Computed values

Calculations on a freestanding 1.07 nm thick membrane with (111) surface orientation, made of NiAl (Pm-3m) (13 atomic layers, Al-terminated on both sides, ordered Cl adlayer of 7.1 atoms/nm² on the top surface) with r2SCAN meta-GGA (remark: not checked against measurements) yield an E_ads per Cl atom (vs. ½ Cl2, negative = exothermic, ZPE excluded) of -2.47 eV.
With r2SCAN meta-GGA, we obtain for a freestanding 1.24 nm thick membrane with (100) surface orientation, made of CoSi2 (Fm-3m) (9 atomic layers, Si-terminated on both sides, ordered Cl adlayer of 7.1 atoms/nm² on the top surface) (remark: not checked against measurements) an E_ads per Cl atom (vs. ½ Cl2, negative = exothermic, ZPE excluded) of -2.23 eV.
Calculations on a freestanding 0.62 nm thick membrane with (111) surface orientation, made of Cu (Fm-3m) (3-atomic-layer slab, ordered Cl adsorption on the top side at a coverage of 9 × 10¹⁴ atoms/cm²) with r2SCAN meta-GGA (remark: not checked against measurements; the adsorbed atoms are so close that they probably repel and overlap) yield an E_ads per Cl atom (vs. ½ Cl2, negative = exothermic, ZPE excluded) of -0.94 eV.
Calculations on a free-standing 0.64 nm thick (110) film of IrAl (Pm-3m) (3 atomic layers, with 7.9 Cl atoms/nm² adsorbed in an ordered layer on the top face) with RPBE on rescaled r2SCAN geometries (remark: not checked against measurements; the adsorbed atoms are so close that they probably repel and overlap) yield an E_ads per Cl atom (vs. ½ Cl2, negative = exothermic, ZPE excluded) of -1.36 eV.
With RPBE on rescaled r2SCAN geometries, we obtain for a freestanding 0.8 nm thick membrane with (0001) surface orientation, made of MoP (P-6m2) (5 atomic layers, Mo-terminated on both sides, ordered Cl adlayer of 5.5 atoms/nm² on the top surface) (remark: not checked against measurements; the adsorbed atoms are so close that they probably repel and overlap) an E_ads per Cl atom (vs. ½ Cl2, negative = exothermic, ZPE excluded) of -2.76 eV.
With r2SCAN meta-GGA, we obtain for a freestanding 0.67 nm thick membrane with (111) surface orientation, made of Ir (Fm-3m) (3-atomic-layer slab, ordered Cl adsorption on the top side at a coverage of 7.8 × 10¹⁴ atoms/cm²) (remark: not checked against measurements; the adsorbed atoms are so close that they probably repel and overlap) an E_ads per Cl atom (vs. ½ Cl2, negative = exothermic, ZPE excluded) of -1.26 eV.
Calculations on a freestanding 0.57 nm thick membrane with (110) surface orientation, made of CuAl2 (I4/mcm) (5-layer slab, Al-terminated on both sides, outermost Al–Al interlayer spacing 1.35 Å before relaxation, ordered Cl adlayer on the top surface at 4.9 atoms/nm²) with RPBE on rescaled r2SCAN geometries (remark: not checked against measurements) yield an E_ads per Cl atom (vs. ½ Cl2, negative = exothermic, ZPE excluded) of -2.21 eV.
With PBEsol on rescaled r2SCAN geometries, we obtain for a free-standing 0.72 nm thick (0001) film of TaN (P-6m2) (5 atomic layers, both faces Ta-terminated, with 6.7 Cl atoms/nm² adsorbed in an ordered layer on the top face) (remark: not checked against measurements; the adsorbed atoms are so close that they probably repel and overlap) an E_ads per Cl atom (vs. ½ Cl2, negative = exothermic, ZPE excluded) of -3.40 eV.
Calculations on a freestanding 1.18 nm thick membrane with (001) surface orientation, made of NbAs (I41md) (8 atomic layers thick, inequivalent surfaces, Nb-terminated top covered by an ordered chlorine overlayer at 8.3 atoms nm⁻²) with r2SCAN meta-GGA (remark: not checked against measurements; for the clean film: magnetic here, unlike the bulk, perhaps spuriously) yield an E_ads per Cl atom (vs. ½ Cl2, negative = exothermic, ZPE excluded) of -3.32 eV.
Calculations on a freestanding 0.7 nm thick membrane with (10-10) surface orientation, made of Ru (P63/mmc) (atomic layers: 6, termination: Ru on both faces, cut 0.78 Å above the adjacent layer, top-face adsorbate: ordered Cl, 8.7 at./nm²) with RPBE on rescaled r2SCAN geometries (remark: not checked against measurements; the adsorbed atoms are so close that they probably repel and overlap) yield an E_ads per Cl atom (vs. ½ Cl2, negative = exothermic, ZPE excluded) of -1.26 eV.
With RPBE on rescaled r2SCAN geometries, we obtain for a freestanding 0.64 nm thick membrane with (100) surface orientation, made of TiN (Fm-3m) (3-atomic-layer slab, ordered Cl adsorption on the top side at a coverage of 5.6 × 10¹⁴ atoms/cm²) (remark: not checked against measurements) an E_ads per Cl atom (vs. ½ Cl2, negative = exothermic, ZPE excluded) of -1.88 eV.
With RPBE on rescaled r2SCAN geometries, we obtain for a free-standing 0.67 nm thick (110) film of Rh (Fm-3m) (5 atomic layers, with 9.8 Cl atoms/nm² adsorbed in an ordered layer on the top face) (remark: not checked against measurements; the adsorbed atoms are so close that they probably repel and overlap) an E_ads per Cl atom (vs. ½ Cl2, negative = exothermic, ZPE excluded) of -0.90 eV.
Calculations on a freestanding 0.59 nm thick membrane with (101) surface orientation, made of MoSi2 (I4/mmm) (slab of 6 atomic layers cleaved to leave Si 0.99 Å above the underlying Mo plane on each face, upper face carrying an ordered array of 7.4 Cl adatoms per nm²) with PBEsol on rescaled r2SCAN geometries (remark: not checked against measurements; the adsorbed atoms are so close that they probably repel and overlap) yield an E_ads per Cl atom (vs. ½ Cl2, negative = exothermic, ZPE excluded) of -2.41 eV.